ωB97M-V//r2SCAN+rVV10 run on methylated amorphous SiO2 (a model of SiOCH), with 2.8 Si-CH3 and 1.4 OH per nm², reaction O-H* + B2H6 → O-BH2* + BH3* + H2 (with further changes of bonds), 1.45 nm² cell (remark: not checked against measurements; one patch of a glass that a learned potential made; the slab may have a lower form) finished: reaction energy including product desorption, relative to the separated reactants, with the surface annealed = -0.01 eV
r2SCAN+rVV10 run on monoclinic HfO2, space group P21/c, with Si substituted on 6.25% of the cation sublattice, 0% biaxial strain relative to the polar phase's (111) plane, lowest-energy orientation for this phase, one Hf30Si2O64 SQS cell (remark: the monoclinic phase is strongly distorted) finished: ECN(Si) = 4.8, mean bond distance of Si to its bonded neighbours = 1.746 Å, ECN(Hf) = 6.1, mean bond distance of Hf to its bonded neighbours = 2.108 Å, ECN(O) = 2.9, mean bond distance of O to its bonded neighbours = 2.068 Å
HSE06-D3(BJ)//r2SCAN+rVV10 with a ωB97M-V cluster correction run on otherwise H-covered Si(110), reaction Si2H6(g) → SiH3* + SiH3* (dissociative adsorption) at two bonded surface atoms (bare Ge and bare Ge), 1.25 nm² cell (remark: not checked against measurements) finished: adsorption energy prior to reaction, negative for binding = -0.50 eV, reaction energy from separated reactants to product = -2.27 eV
scalar-relativistic CCSD(T) run on an isolated pair of neutral Cl and Te atoms, lowest electronic state found, head-on collision, by centre-of-mass energy (remark: not checked against measurements) finished: r_min(E = 1 eV) = 1.853 Å, r_min(E = 3 eV) = 1.774 Å, r_min(E = 10 eV) = 1.615 Å, r_min(E = 30 eV) = 1.404 Å, r_min(E = 100 eV) = 1.115 Å, r_min(E = 300 eV) = 0.838 Å
r2SCAN ΔSCF run on amorphous InGaZnO4 of low density (5.24 g/cm³), O atom (neighbours Ga at 1.89 Å (which has 4 O), In at 2.25 Å (5 O), In at 2.29 Å (5 O), In at 2.36 Å (5 O); 2.66 Å from the defect) at an O vacancy (charge +2; the missing O was bonded to 1 In, 1 Ga and 1 Zn; nearest metals In at 2.2 Å, Zn at 2.7 Å, Ga at 2.8 Å, Zn at 3.0 Å and Zn at 3.2 Å) (remark: not checked against measurements; a learned potential made the glass; without the cell's charged background, about 0.2 eV higher per unit of positive charge) finished: E_B(O 1s) − ⟨E_B(O 1s, defect-free film)⟩ = 0.38 eV
DFT-r2SCAN run on amorphous-phase In2O3, In atom (neighbours O at 2.15, 2.18, 2.19 and 2.42 Å; H at 1.80 Å; nearest metal In at 3.19 Å; 1.8 Å from the defect) at an O vacancy holding two H (charge +2; as one H on metal and a hydroxyl; the missing O was bonded to 4 In; nearest metals In at 2.0 Å, In at 2.3 Å, In at 2.4 Å, In at 3.0 Å and In at 3.7 Å) (remark: not checked against measurements; a learned potential made the glass; without the cell's charged background, about 0.2 eV higher per unit of positive charge; with the core hole its sign may differ) finished: initial-state In 1s binding energy relative to the average for indium in the defect-free film = 0.52 eV, defect-induced initial-state shift in the In 1s binding energy of the same atom = 0.20 eV
r2SCAN ΔSCF run on a-InGaZnO (In:Ga:Zn = 3:1:2), Zn atom (neighbours O at 1.91, 2.01 and 2.05 Å; H at 1.67 Å; nearest metal Zn at 2.66 Å; 1.67 Å from the defect) at an O vacancy holding one H (charge -1; as H on metal; the missing O was bonded to 2 In and 2 Zn; nearest metals In at 1.3 Å, In at 1.7 Å, In at 2.8 Å, Zn at 3.8 Å and Ga at 3.8 Å) (remark: not checked against measurements; a learned potential made the glass; metals trap two of the electrons, and in HSE06 such forms are almost never as stable as charge +1; without the cell's charged background, about 0.2 eV higher per unit of positive charge) finished: E_B(Zn 2p) − ⟨E_B(Zn 2p, defect-free film)⟩ = 0.14 eV
transition-state theory on r2SCAN+rVV10 run on clean (110) facet of W, Mo(CO)6 adsorbed on a full inhibitor layer of trimethylamine (bound by NMe3 → C3H8N* + ½ H2; 3.4 per nm²), A = 1.48 nm² per cell (remark: not checked against measurements; with estimated vibrations) finished: Arrhenius activation energy for molecular desorption (250 °C) = 0.38 eV, log₁₀ of the Arrhenius prefactor for desorption of the intact molecule, in s⁻¹, at 250 °C = 16.4, common logarithm of k_des in s⁻¹ for the molecularly adsorbed species leaving intact at 150 °C = 11.8, common logarithm of k_des in s⁻¹ for the molecularly adsorbed species leaving intact at 250 °C = 12.7
RPBE//rev-vdW-DF2 run on reaction Al(N(CH3)2)2(EtCp)* → Al(N(CH3)2)2* + (EtCp)* on Al/Co-terminated CoAl(110) (remark: this method puts whole depositions too far uphill) finished: energy of reaction with all species adsorbed separately = -0.62 eV
rev-vdW-DF2//r2SCAN+rVV10 run on OH-terminated amorphous HfO2 (6.7 OH nm⁻²), inhibitor layer of tris(dimethylamino)(methyl)silane (bound by SiMe(NMe2)3 + H* → SiC5H15N2* + C2H7N), A = 1.19 nm² per cell (remark: r2SCAN+rVV10 missed its lab check on layers' densities and losses; one patch of a glass that a learned potential made; this layer may not form) finished: ΔE_rxn per added molecule, 0 → 0.8 nm⁻² = -1.27 eV, ΔE_rxn per added molecule, 0.8 → 1.7 nm⁻² = -1.26 eV, ΔE_rxn per added molecule, 1.7 → 2.5 nm⁻² = -0.28 eV
DFT-HSE06 run on silicon-I, substitutional platinum, total magnetization (μB): 1 for q = +1, 0 for q = 0 (remark: the spin is unsure; the carrier changes its orbital on the way; from an extrapolated curve; such barriers missed their lab check, and real ones can be far lower) finished: E_b,p (classical, CC diagram, q = 0 before capture) = 0.07 eV
harmonic transition-state theory on rev-vdW-DF2 run on reaction SiH2* → SiH* + H* on Si-terminated ZrSi2(021) (axes c < a < b) (remark: this method missed its lab check on barriers) finished: 200 °C forward rate constant, log10(k/s⁻¹) = 10.9, 300 °C forward rate constant, log10(k/s⁻¹) = 11.3, 400 °C forward rate constant, log10(k/s⁻¹) = 11.6, log10(k_rev/s⁻¹) at 300 °C, per site at unit coverages = 6.7
rev-vdW-DF2 run on CH3CNHC/Ru(10-15) finished: net Bader charge of the adsorbate = -0.58 e, ΔWF on adsorption, 1.35 nm² per adsorbate = -0.50 eV, highest harmonic vibrational frequency of the adsorbate = 3319 1/cm
HSE06//r2SCAN+rVV10 run on β-Si3N4(0001) (6.0 NH2 nm⁻², 6.0 NH nm⁻²) covered with 2.7 nm⁻² of adsorbed HF, removal of one surface atom as NH3(g), surface area of 1.50 nm² per cell (remark: not checked against measurements; an upper bound) finished: removal energy at the easiest site found, with any ligands taken from the surface = 0.31 eV
ωB97X-D3(BJ) run on gaseous SnCl3I finished: electric dipole magnitude = 1.53 D
DFT-r2SCAN run on interstitial O in amorphous In-Zn oxide (In:Zn = 1:2), charge -1, with O bonded to In at 2.14 Å, In at 2.22 Å (remark: a learned potential made the glass; a lower form of another sort isn't counted; the holes would rather be in the valence band) finished: q_Bader of that O = -0.93 e